Computed values

transition-state theory on r2SCAN+rVV10 gives the etch step (*Si)2(*SiH)Si(OH) + HBr(g) → (*Si)2(*SiH)SiBr + H2O(g) (HBr replacing OH) on Si(100)-(2×1) with one OH and one H on each dimer, all OH on the same side of the dimer row (surface unit cell of 1.18 nm²) (remark: this method missed its lab check on barriers; a higher saddle may lie on the way; the saddle covers only a later part of the step; the surface is metastable, as it has a lower form) a log10 of the rate of crossing the barrier in s⁻¹ (from the gas at 1 Torr, per free site, 25 °C) of -0.1, a log10 of the rate of crossing the barrier in s⁻¹ (from the gas at 1 Torr, per free site, 250 °C) of 0.6, a log10 of the rate of crossing the barrier in s⁻¹ (from the gas at 1 Torr, per free site, 600 °C) of 1.1, a log10 of the rate constant of crossing the barrier in s⁻¹ (from the adsorbed state, 25 °C) of 2.8, a log10 of the rate constant of crossing the barrier in s⁻¹ (from the adsorbed state, 250 °C) of 7.1 and a log10 of the rate constant of crossing the barrier in s⁻¹ (from the adsorbed state, 600 °C) of 9.3.

transition-state theory on RPBE//r2SCAN+rVV10 gives the etch step (*Ge)2(*GeH)Ge(NH2) + H2O(g) → (*Ge)2Ge(NH2)(OH) + *GeH2 (H2O breaking the Ge-Ge dimer bond) on Ge(100)-(2×1), with one H on each dimer atom (1.28 nm² cell) (remark: r2SCAN+rVV10 missed its lab check on barriers) a log10 of the rate of crossing the barrier in s⁻¹ (from the gas at 1 Torr, per free site, 25 °C) of -18.6, a log10 of the rate of crossing the barrier in s⁻¹ (from the gas at 1 Torr, per free site, 250 °C) of -9.4 and a log10 of the rate of crossing the barrier in s⁻¹ (from the gas at 1 Torr, per free site, 600 °C) of -4.4.

transition-state theory on r2SCAN+rVV10 predicts that the reaction Si-O-H* + SiCl4 → Si-O-SiCl3* + HCl (next cycle's ligand exchange; following O-H* + SiCl4 → O-SiCl3* + HCl and then O-SiCl3* + H2O → O-SiCl2(OH)* + HCl and then O-SiCl2(OH)* + H2O → O-SiCl(OH)2* + HCl and then O-SiCl(OH)2* + H2O → O-Si(OH)3* + HCl; the grafted Si is bonded to one O of the surface) on α-cristobalite SiO₂(101) surface with 4.9 single silanol groups/nm² (1.63 nm² surface cell) (remark: this method missed its lab check on barriers; a higher saddle may lie on the way) has a log10 of the rate of crossing the barrier in s⁻¹ (from the gas at 1 Torr, per free site, 100 °C) of -3.9, a log10 of the rate of crossing the barrier in s⁻¹ (from the gas at 1 Torr, per free site, 200 °C) of -2.9, a log10 of the rate of crossing the barrier in s⁻¹ (from the gas at 1 Torr, per free site, 300 °C) of -2.2, a log10 of the rate of crossing the barrier in s⁻¹ (from the gas at 1 Torr, per free site, 400 °C) of -1.7, a log10 of the rate constant of crossing the barrier in s⁻¹ (from the adsorbed state, 100 °C) of 1.6 and a log10 of the rate constant of crossing the barrier in s⁻¹ (from the adsorbed state, 200 °C) of 3.7.

transition-state theory on RPBE//r2SCAN+rVV10 gives the reaction O-H* + PCl3 → O-PCl2* + HCl (first ligand exchange) on α-Al₂O₃(0001) hydroxylated to 15.3 bridging OH/nm² (1.37 nm² surface cell) (remark: r2SCAN+rVV10 missed its lab check on barriers) a log10 of the rate of crossing the barrier in s⁻¹ (from the gas at 1 Torr, per free site, 100 °C) of -13.9, a log10 of the rate of crossing the barrier in s⁻¹ (from the gas at 1 Torr, per free site, 200 °C) of -10.6, a log10 of the rate of crossing the barrier in s⁻¹ (from the gas at 1 Torr, per free site, 300 °C) of -8.5 and a log10 of the rate of crossing the barrier in s⁻¹ (from the gas at 1 Torr, per free site, 400 °C) of -6.9.

transition-state theory on ωB97M-V//r2SCAN+rVV10 gives the reaction Si2H6(g) → SiH3* + SiH3* (dissociative adsorption; SiH3 goes to the Ga atom and SiH3 to the As atom) at two bonded surface atoms (bare Ga and bare As) on bare GaAs(110) surface (surface cell area 1.35 nm²) (remark: r2SCAN+rVV10 missed its lab check on barriers) a log10 of the rate of crossing the barrier in s⁻¹ (from the gas at 1 Torr, per free site, 400 °C) of -5.3, a log10 of the rate of crossing the barrier in s⁻¹ (from the gas at 1 Torr, per free site, 550 °C) of -4.0, a log10 of the rate of crossing the barrier in s⁻¹ (from the gas at 1 Torr, per free site, 700 °C) of -3.0, a log10 of the rate constant of crossing the barrier in s⁻¹ (from the adsorbed state, 400 °C) of 1.8, a log10 of the rate constant of crossing the barrier in s⁻¹ (from the adsorbed state, 550 °C) of 3.6 and a log10 of the rate constant of crossing the barrier in s⁻¹ (from the adsorbed state, 700 °C) of 4.9.

transition-state theory on RPBE//r2SCAN+rVV10 predicts that the etch step Cl2(g) → 2 Cl (together on the site's own Si), with the surface's Ge-Si (the named bond) and Si-Cl parted, and Ge-Cl formed (the first reaction of Cl2 near the Si-Ge back bond of (*Ge)(*Si)SiCl2; once the site has reacted with 1 Cl2) on Si₀.₅Ge₀.₅(100)-(2×1), with one Cl on each dimer atom (surface unit cell of 1.22 nm²) (remark: r2SCAN+rVV10 missed its lab check on barriers; a higher saddle may lie on the way; another bond may react more easily; includes the strain of a crowded layer; one random arrangement of the alloy) has a log10 of the rate of crossing the barrier in s⁻¹ (from the gas at 1 Torr, per free site, 25 °C) of -21.7, a log10 of the rate of crossing the barrier in s⁻¹ (from the gas at 1 Torr, per free site, 250 °C) of -11.3 and a log10 of the rate of crossing the barrier in s⁻¹ (from the gas at 1 Torr, per free site, 600 °C) of -5.7.

transition-state theory on HSE06-D3(BJ)//r2SCAN+rVV10 predicts that the reaction N-SiH2(NH2)* + NH3 → N-SiH(NH2)2* + H2 (co-reactant's ligand exchange; following N-H* + SiH2(NEt2)2 → N-SiH2(NEt2)* + HNEt2 and then N-SiH2(NEt2)* + NH3 → N-SiH2(NH2)* + HNEt2; the grafted Si is bonded to one NH of the surface) on NH₂/NH-terminated β-Si₃N₄(0001) (6.0 and 6.0 nm⁻², respectively) (1.50 nm² surface cell) (remark: r2SCAN+rVV10 missed its lab check on barriers) has a log10 of the rate of crossing the barrier in s⁻¹ (from the gas at 1 Torr, per free site, 100 °C) of -14.0, a log10 of the rate of crossing the barrier in s⁻¹ (from the gas at 1 Torr, per free site, 200 °C) of -10.7, a log10 of the rate of crossing the barrier in s⁻¹ (from the gas at 1 Torr, per free site, 300 °C) of -8.6, a log10 of the rate of crossing the barrier in s⁻¹ (from the gas at 1 Torr, per free site, 400 °C) of -7.1, a log10 of the rate constant of crossing the barrier in s⁻¹ (from the adsorbed state, 100 °C) of -8.9 and a log10 of the rate constant of crossing the barrier in s⁻¹ (from the adsorbed state, 200 °C) of -4.7.

transition-state theory on ωB97M-V//r2SCAN+rVV10 predicts that the reaction GeH3SiH3(g) + H* → GeH3* + SiH4(g) (exchange with a surface group; the two bonds swap partners) at a surface Sn atom next to Ge on hydrogen-covered germanium (001) 2×1 surface (surface cell area 2.56 nm²) (remark: not checked against measurements) has a log10 of the rate of crossing the barrier in s⁻¹ (from the gas at 1 Torr, per free site, 300 °C) of -12.9, a log10 of the rate of crossing the barrier in s⁻¹ (from the gas at 1 Torr, per free site, 400 °C) of -10.7, a log10 of the rate of crossing the barrier in s⁻¹ (from the gas at 1 Torr, per free site, 500 °C) of -9.0, a log10 of the rate constant of crossing the barrier in s⁻¹ (from the adsorbed state, 300 °C) of -5.5, a log10 of the rate constant of crossing the barrier in s⁻¹ (from the adsorbed state, 400 °C) of -2.8 and a log10 of the rate constant of crossing the barrier in s⁻¹ (from the adsorbed state, 500 °C) of -0.7.

transition-state theory on HSE06-D3(BJ)//r2SCAN+rVV10 predicts that the etch step (*C)2(*CH)CH + H2O(g) → (*C)2(*CH)C(OH) + H2(g) (H2O replacing H) on diamond(100)-(2×1), with one H on each dimer atom (1.01 nm² cell) (remark: r2SCAN+rVV10 missed its lab check on barriers) has a log10 of the rate of crossing the barrier in s⁻¹ (from the gas at 1 Torr, per free site, 25 °C) of -70.6, a log10 of the rate of crossing the barrier in s⁻¹ (from the gas at 1 Torr, per free site, 250 °C) of -38.2, a log10 of the rate of crossing the barrier in s⁻¹ (from the gas at 1 Torr, per free site, 600 °C) of -20.7 and a log10 of the rate constant of crossing the barrier in s⁻¹ (from the adsorbed state, 25 °C) of -64.5.

transition-state theory on r2SCAN+rVV10 gives the etch step F(g) → F (on its neighbour Si), with the surface's C-Si parted (the first reaction of F• near the C-Si back bond of (*Si)3CF) on 4H-SiC(000-1), with one F on each top C atom (0.98 nm² cell) (remark: this method missed its lab check on barriers; another bond may react more easily; on the hexagonally stacked one of this polytype's two terraces; semilocal DFT tends to lower or remove radicals' barriers) a log10 of the rate of crossing the barrier in s⁻¹ (from the gas at 1 Torr, per free site, 25 °C) of 5.0, a log10 of the rate of crossing the barrier in s⁻¹ (from the gas at 1 Torr, per free site, 250 °C) of 4.7, a log10 of the rate of crossing the barrier in s⁻¹ (from the gas at 1 Torr, per free site, 600 °C) of 4.6 and a log10 of the rate constant of crossing the barrier in s⁻¹ (from the adsorbed state, 25 °C) of 11.0.

transition-state theory on r2SCAN+rVV10 gives the reaction N-H* + AlMe3 → N-AlMe2* + CH4 (first ligand exchange) on TiN(111) surface with every next-layer N site occupied by NH (surface cell area 0.93 nm²) (remark: this method missed its lab check on barriers) a log10 of the rate of crossing the barrier in s⁻¹ (from the gas at 1 Torr, per free site, 100 °C) of 2.8, a log10 of the rate of crossing the barrier in s⁻¹ (from the gas at 1 Torr, per free site, 200 °C) of 1.9, a log10 of the rate of crossing the barrier in s⁻¹ (from the gas at 1 Torr, per free site, 300 °C) of 1.3, a log10 of the rate of crossing the barrier in s⁻¹ (from the gas at 1 Torr, per free site, 400 °C) of 0.8, a log10 of the rate constant of crossing the barrier in s⁻¹ (from the adsorbed state, 100 °C) of 4.4 and a log10 of the rate constant of crossing the barrier in s⁻¹ (from the adsorbed state, 200 °C) of 6.1.

transition-state theory on rev-vdW-DF2//r2SCAN+rVV10 predicts that the ligand transfer F* + SiCl4 → Cl* + SiFCl3, which hands Cl to a top Sc atom (originally bonded to 5 F) on ScF3(100) at its fivefold site (1.62 nm² cell) (remark: r2SCAN+rVV10 missed its lab check on barriers) has a log10 of the rate of crossing the barrier in s⁻¹ (from the gas at 1 Torr, per free site, 150 °C) of 1.6, a log10 of the rate of crossing the barrier in s⁻¹ (from the gas at 1 Torr, per free site, 250 °C) of 1.3, a log10 of the rate of crossing the barrier in s⁻¹ (from the gas at 1 Torr, per free site, 350 °C) of 1.2, a log10 of the rate constant of crossing the barrier in s⁻¹ (from the adsorbed state, 150 °C) of 7.5, a log10 of the rate constant of crossing the barrier in s⁻¹ (from the adsorbed state, 250 °C) of 8.3 and a log10 of the rate constant of crossing the barrier in s⁻¹ (from the adsorbed state, 350 °C) of 8.8.